First-principles data

Within r2SCAN+rVV10, TaWSe4 (space group P-6m2) is found to have a spectral width of the indefinite-permittivity range of 0.17 eV and an average imaginary part of the interband relative permittivity (800–2500 nm) of 1.9.

Within r2SCAN + SOC, tetragonal HfMnIn5 (space group P4/mmm) is found to have an anisotropy constant K of -1.83 MJ/m³ and a MCA energy of -1.8 meV per magnetic atom.

Within r2SCAN+U shifted to the HSE06 gap, monoclinic V3O4F2 (space group Pc) is found to have a calculated absorption onset relative to the band gap of 0.11 eV, a threshold energy for direct absorption of 10 per micrometer of 1.92 eV, a direct-transition absorption coefficient α(589 nm) of 25 per μm and a η_max of an ideal 0.5 μm thick solar cell (direct transitions only) of 24.4 %.

monoclinic K2UI2Br4 (space group C2/m) was studied in r2SCAN+U shifted to the HSE06 gap, where its refractive index for 589 nm light polarised parallel to the b-axis equals 1.84, its refractive index at 589 nm at 10° to the c axis equals 1.85 and its principal refractive index at 589 nm (44° from a) equals 1.90.

Cs4KTl3Br8 (space group R-3m) was studied in r2SCAN+rVV10, where its CBM effective mass equals 0.54 m₀.

monoclinic C15H13F (space group Cc) was studied in r2SCAN+rVV10, where its formation energy from the elements equals -0.08 eV/atom.

ZrCu6In6 (space group Immm) was studied in DFT-r2SCAN, where its DOS(EF) equals 0.24 per eV per atom.

Within r2SCAN+rVV10, orthorhombic BaIn4Se7 (space group Pmn2_1) is found to have a CBM effective mass of 0.21 m₀.

Within DFT-r2SCAN, orthorhombic CsNb4Cl11 (space group Pmma) is found to have a principal component of the electric field gradient at the cesium site of -0.83 ×10²¹ V/m², an asymmetry parameter η of the Cs EFG tensor of 0.77, a Cs quadrupolar coupling magnitude of 0.069 MHz and a maximum cesium nuclear quadrupole resonance (NQR) frequency of 0.014 MHz.

rhombohedral La3Pt8Cu (space group R3m) was studied in DFT-r2SCAN, where its La 5d partial density of states at the Fermi level per eV per La atom equals 0.45, its La 4f partial density of states at the Fermi level per eV per La atom equals 0.060, its Pt 5d partial density of states at the Fermi level per eV per Pt atom equals 0.41 and its Cu 3d partial density of states at the Fermi level per eV per Cu atom equals 0.078.

Within DFT-r2SCAN, monoclinic Pd6As2Se (space group C2/m) is found to have a Pd 4d partial density of states at the Fermi level per eV per Pd atom of 0.33, an As 4s partial density of states at the Fermi level per eV per As atom of 0.091, an As 4p partial density of states at the Fermi level per eV per As atom of 0.40 and a Se 4p partial density of states at the Fermi level per eV per Se atom of 0.65.

Within DFT-r2SCAN, orthorhombic Sr2NiPdGa4 (space group Amm2) is found to have a shear modulus G of 30.5 GPa, an elastic modulus (E) of 78.5 GPa, a Poisson ratio of 0.28, a density of 6.13 g/cc, a bulk modulus B of 58.7 GPa and a universal anisotropy index A^U of 0.67.

Within DFT-r2SCAN, NpTaO5 (space group C2/c) is found to have a hole effective mass along the c axis of 13 m₀.

CaCe(BO3)2 (space group R-3) was studied in r2SCAN + SOC, where its hole-band spin splitting equals 0.00 meV, its coefficient α of the SOC-induced valence-band spin splitting equals 0.00 eV Å, its CB spin splitting equals 0.00 meV and its conduction-band spin-splitting coefficient α equals 0.00 eV Å.

Within DFT-r2SCAN, rhombohedral Sc4ZnAl3 (space group R-3m) is found to have a spectral width of the indefinite-permittivity range of 0.00 eV and an average imaginary part of the interband relative permittivity (800–2500 nm) of 16.

Hf4GaC2P (space group P-6m2) was studied in DFT-r2SCAN, where its Hf 5d partial density of states at the Fermi level per eV per Hf atom equals 0.48, its Ga 4s partial density of states at the Fermi level per eV per Ga atom equals 0.019, its Ga 4p partial density of states at the Fermi level per eV per Ga atom equals 0.18, its C 2p partial density of states at the Fermi level per eV per C atom equals 0.058 and its P 3p partial density of states at the Fermi level per eV per P atom equals 0.16.